Simulation summary

formula  symmetry  system  functional  remark  result
ordered CeSeBr0.5Cl0.5  No. 115  -  PBEsol+SOC  -  density of states within about 0.2 eV of the Fermi level 2.773 states/eV per atom; largest spin moment on one atom 0.866 μB; largest orbital moment on one atom, in size 1.071 μB
NiIrSn8  No. 21  -  r2SCAN  doubtful  density of states within about 0.2 eV of the Fermi level 0.342 states/eV per atom
In2Ga2AsSb3  R-3m  -0.75% uniaxial strain along [0001]  AM05  doubtful  density of states within about 0.2 eV of the Fermi level 0.588 states/eV per atom
CV2  No. 164  uniaxial strain ε = -2.4% along [0001]  HSE06  -  density of states within about 0.2 eV of the Fermi level 0.307 states/eV per atom; mean Fermi velocity 2.913 10⁵ m/s; energy relative to the unstrained cell 9.592 meV/atom; uniaxial stress, positive in tension -12.49 GPa
Fe5Zn  No. 123  -  BLYP  -  density of states within about 0.2 eV of the Fermi level 0.882 states/eV per atom; spin polarisation near the Fermi level -9.64 %; largest spin moment on one atom 2.368 μB
Ga3AlN2As2  Pm  +2% biaxial strain in the (001) plane  MS0  -  density of states within about 0.2 eV of the Fermi level 0.020 states/eV per atom
V2WFe2  No. 166  -  PBEsol  -  density of states within about 0.2 eV of the Fermi level 0.674 states/eV per atom; spin polarisation near the Fermi level 10.25 %; shear modulus (Hill average) 112.4 GPa; Young's modulus (Hill average) 289.9 GPa; elastic constant C11 392.1 GPa; elastic constant C12 156.3 GPa
La3CuZn2CdSi2  No. 38  -  BEEF-vdW  -  density of states within about 0.2 eV of the Fermi level 0.469 states/eV per atom
CoCu3Ni3  No. 44  -  r2SCAN  -  density of states within about 0.2 eV of the Fermi level 0.899 states/eV per atom; spin polarisation near the Fermi level -56.92 %; largest spin moment on one atom 1.904 μB
KSnS2  R-3m  -  r2SCAN  -  density of states within about 0.2 eV of the Fermi level 0.821 states/eV per atom; mean Fermi velocity 2.257 10⁵ m/s; shear modulus (Hill average) 16.05 GPa; Young's modulus (Hill average) 42.49 GPa; elastic constant C11 56.61 GPa; elastic constant C12 28.60 GPa
CoSn2  I4/mcm  +3% uniaxial strain along [100]  SCAN+rVV10  -  density of states within about 0.2 eV of the Fermi level 0.443 states/eV per atom
TiTa4Fe5  No. 123  (001)-plane biaxial strain: -2.4%  PBEsol  doubtful  density of states within about 0.2 eV of the Fermi level 0.809 states/eV per atom; spin polarisation near the Fermi level 60.09 %; energy relative to the unstrained cell 16.34 meV/atom
AuAg5  C2/m  at 16 GPa  HSEsol  -  density of states within about 0.2 eV of the Fermi level 0.208 states/eV per atom
Pt3Ag5  No. 65  -  HSE06  doubtful  density of states within about 0.2 eV of the Fermi level 0.320 states/eV per atom
Hf3Pd2Al3  No. 189  in the Hf3Pd2In3 lattice  HSE06  -  density of states within about 0.2 eV of the Fermi level 0.448 states/eV per atom
HfNi4Li  F-43m  -  HISS+SOC  -  density of states within about 0.2 eV of the Fermi level 0.395 states/eV per atom